Task: estimate the Boltzmann equation in r2SCAN+U result for Mn₄B₆O₁₃ in I4̄3m (temperature: 300).
Answer: r2SCAN+U BTE mode-averaged phonon linewidth normalized by frequency at room temperature 1.00 % and κC/(κP + κC) at room temperature (r2SCAN+U phonon BTE) 3.00 %

Q: What does r2SCAN+rVV10 give for BaSn₅S₆ in P2₁?
A: The bulk modulus K is 36 GPa.

Task: estimate the r2SCAN result for RuOs3Si4 in Im-3m.
Answer: r2SCAN square-wire resistivity ρ (w = 8 nm, T = 300 K) 19.0 micro-ohm cm

Task: estimate the r2SCAN result for Al6N5 in P3m1.
Answer: net magnetization 0.00 μB per atom

Task: estimate the r2SCAN+rVV10 result for Hf₃Ru₃As₂Te in P6̄2m.
Answer: ΔHf -0.72 eV per atom

Task: estimate the Boltzmann equation in PET-MAD, on a structure that the potential relaxed and DFT didn't result for K₅Cu₃O₄ in P2₁ (temperature: 300).
Answer: mean relative phonon linewidth at room temperature (BTE, machine-learning potential) 8.34 %

Q: What does r2SCAN+D4 give for the (041) surface of ZrTe3 in Cmcm?
A: The surface energy per unit area is 0.20 J/m2.

Task: estimate the r2SCAN result for La₄Ga₆O₁₅ in Cm.
Answer: static dielectric constant κ 18.0

Q: What does r2SCAN+rVV10 give for a (221)-oriented surface of Ag₂CdSiTe₃S in Cm?
A: The surface energy per unit area is 0.41 J/m2.

Task: estimate the r2SCAN result for a (100)-oriented surface of TlNi₂O₄ in Fd3̄m.
Answer: surface energy per unit area 0.78 J/m2

Q: What does r2SCAN give for RbBaSb in Pnma?
A: The max. principal κL (300 K, BTE, r2SCAN) is 0.59 W m-1 K-1.

Task: estimate the r2SCAN+D4 result for GeSb4Te4 in P-3m1.
Answer: rigidity modulus 23 GPa and elastic modulus (E) 56 GPa

Measurements on CuZn2 (danbaite, cubic) find a density of 7.36 g/cm³ (calculated from cell, X-ray).
Task: estimate the r2SCAN+rVV10 result for CuZn₂ in P3̄m1.
Answer: calculated density 8.46 g/cc, formation energy with respect to competing phases 59 meV/atom, cohesive energy per atom 2.56 eV per atom and D(EF) 0.19 per eV per atom

Experimentally, Sb2Se3 (Pnma) has a density of 5.8 g/cm³ (orthorhombic) and a cohesive energy of 2.82 eV per atom (heats of formation).
Q: What does r2SCAN+rVV10 give for orthorhombic Sb2Se3 in Pnma?
A: The calculated density is 5.74 g/cc, the formation energy with respect to competing phases is -51 meV/atom and the cohesive energy per atom is 3.03 eV per atom.

Task: estimate the AMSET without the carriers' screening of phonons (r2SCAN's bands fitted to HSE06's, with spin-orbit coupling) result for NaTaSe₂ in P6₃/mmc (temperature: 300, bands: hse06, carriers: holes, doping: 19).
Answer: AMSET-predicted Seebeck coefficient α at nh = 10¹⁹ cm⁻³ and T = 300 K 312 uV/K, maximum p-type power factor at room temperature from AMSET 24.5 μW/(cm K²), peak thermoelectric power factor (PF) for holes along the most favorable axis calculated with AMSET at room temperature 33.1 μW/(cm K²), AMSET p-type PF_best/PF_worst at room temperature and the optimal doping for the best axis 4.2 and maximum p-type thermoelectric figure of merit at room temperature (assumed κL) 0.54

Q: What does rev-vdW-DF2 give for Hf3C in Immm?
A: The volume per atom is 18.0 Å3/atom.

Q: What does r2SCAN give for LiAsTe2 in R-3?
A: The calculated smallest direct gap is 1.24 eV.

Q: What does phonons alone in r2SCAN, at 300 K give for Dy₂Pd₂Pb in P4/mbm?
A: The electronic mean free path ℓ at room temperature calculated with r²SCAN is 6.3 nm.

Task: estimate the r2SCAN+DMFT at 600 K result for AlMo(BO₃)₂ in R3̄ (double counting: following, kelvin: 600).
Answer: DMFT magnetic-ion character of the band-edge states (lesser of the two edge values, 0 if there is no gap or a broad band defines it) 86 %

Task: estimate the r2SCAN result for Zr₃Al₂SiN in Fd3̄m.
Answer: rigidity modulus 92 GPa and elastic modulus (E) 229 GPa

Q: What does r2SCAN give for GaN in I432?
A: The net magnetization is 0.00 μB per atom.

Task: estimate the r2SCAN+rVV10 result for Cd₂GeSiAs₄ in I4̄.
Answer: volume per atom 24.3 Å3/atom

Q: What does r2SCANh give for CdGa₁₈P₁₈S in P1?
A: The net magnetization is 0.00 μB per atom.

Q: What does HSE06+D3 give for CsBr₃ in P6₃/mmc?
A: The volume per atom is 33.6 Å3/atom.

Task: estimate the r2SCAN result for Cs₂WSe₂S₂ in Pnma.
Answer: volume per atom 36.4 Å3/atom

Task: estimate the G₀W₀@r2SCAN result for GeAs in Fm3̄m.
Answer: G0W0 electron lifetime at 2 eV 16.7 fs, single-shot GW inelastic MFP of excited electrons at 2 eV 20.3 nm, single-shot GW inelastic MFP of excited electrons at 5 eV 4.9 nm, G0W0 hole lifetime at 2 eV 6.8 fs and hole λ_inel (2 eV, G₀W₀) 8.5 nm

Q: What does r2SCAN+DMFT at 600 K with a fixed double counting, paramagnetic, from the conductivity under 0.5 eV give for CaFeB₄ in Pbam (double counting: fixed, bands: r2scan, kelvin: 600, wavelength: 5000)?
A: The DMFT plasma frequency from the optical conductivity below 0.5 eV is 2.49 eV.

Task: estimate the r2SCAN result for VO in R3̄.
Answer: bulk modulus K 159 GPa

Task: estimate the r2SCAN+rVV10 result for IrTeSe in Pnma.
Answer: net magnetization 0.00 μB per atom

Task: estimate the r2SCAN+rVV10 result for BeIrSbTe₂ in Pca2₁.
Answer: rigidity modulus 67 GPa and elastic modulus (E) 164 GPa

When SiC (3C, F-43m) is measured, the smallest direct gap is 5.8 eV (X5v-X1c critical point transition, assigned with band calculation, reflectivity).
Q: What does HSE06 give for 2H-SiC in P6₃mc?
A: The calculated smallest direct gap is 5.06 eV.

Task: estimate the a thermal average over PBEsol's bands (fitted to HSE06's, with spin-orbit coupling) result for WSe₂ in R3m (carriers: electrons).
Answer: electron conductivity mass m*c from the HSE06 band structure 0.410 m_e